Calculated properties

Crystal  Space group  Case  Method  Remark  Result
Cd2Ba2Sb3  C2/m  -  r²SCAN+rVV10  -  r.m.s. amplitude of vibration of barium parallel to the a axis at 298 K 0.113 angstrom; square root of the b-axis mean-square displacement of Ba at 298 K 0.108 angstrom; rms vibrational amplitude of barium in the c direction at 298 K 0.105 angstrom; r.m.s. amplitude of vibration of cadmium parallel to the a axis at 298 K 0.128 angstrom; square root of the b-axis mean-square displacement of Cd at 298 K 0.120 angstrom; rms vibrational amplitude of cadmium in the c direction at 298 K 0.122 angstrom
Ba2Zr6BCl17  I4/m  -  r²SCAN+rVV10  -  Ba RMS displacement per axis at 0 K 0.049 angstrom; Zr RMS displacement per axis at 0 K 0.037 angstrom; B RMS displacement per axis at 0 K 0.055 angstrom; Cl RMS displacement per axis at 0 K 0.059 angstrom
Zn3Ta2O8  C2/c  at 300 K  r2SCAN  -  cubic force at classical thermal amplitudes (% of harmonic) 17; 100 × τ_4ph⁻¹/τ_total⁻¹ for heat-carrying modes 7; percentage of κ_lat carried by phonon coherences 7
In2Sc2N  R-3m  -  r2SCAN  -  highest phonon energy ħω_max 59 meV
MoYN3  P2_1/m  calculated at 600 K  r2SCAN  -  median group speed of heat-carrying modes in the direction of best heat conduction 2.8 km s⁻¹; median lifetime of phonons carrying heat along the best-conducting direction 5.6 ps
defect chalcopyrite mercury indium selenide  -  -  r²SCAN+rVV10 and r²SCAN  -  11 component of the elastic stiffness tensor in Voigt notation 44.8 GPa; 12 component of the elastic stiffness tensor in Voigt notation 26.5 GPa; 13 component of the elastic stiffness tensor in Voigt notation 28.8 GPa; 33 component of the elastic stiffness tensor in Voigt notation 47.3 GPa; 44 component of the elastic stiffness tensor in Voigt notation 23.5 GPa; 66 component of the elastic stiffness tensor in Voigt notation 22.9 GPa
Ag2MgScF7  Imm2  electrons  r²SCAN + spin-orbit coupling  -  Seebeck coefficient at 600 K and a carrier concentration of 1e+18 cm⁻³ -520 uV/K; Seebeck coefficient at 600 K and a carrier concentration of 1e+19 cm⁻³ -324 uV/K; Seebeck coefficient at 600 K and a carrier concentration of 1e+20 cm⁻³ -144 uV/K
SrZn2N2  P-3m1  at 600 K  r2SCAN  -  cubic force at classical thermal amplitudes (% of harmonic) 28; 100 × τ_4ph⁻¹/τ_total⁻¹ for heat-carrying modes 14; percentage of κ_lat carried by phonon coherences 9
VZnCaF6  P-31c  -  r²SCAN+U and HSE06  -  static dielectric constant κ 6
V3Mg2NaO10  P-1  -  r2SCAN  -  electronic contribution to the dielectric constant 3.47; ε_ionic 4.98; refractive index n 1.86; Δn 0.130; normal-incidence reflectance below the band gap 0.091; electronic polarizability volume 21.6 Å³ per formula unit
La3CoWO6S3  P63/m  -  r2SCAN  -  valence-band Fröhlich constant 6.27; mean longitudinal optical phonon energy 46 meV
InFeF6  R-3  -  r²SCAN+U  without LO-TO splitting  highest-frequency Γ mode without LO–TO splitting 614 1/cm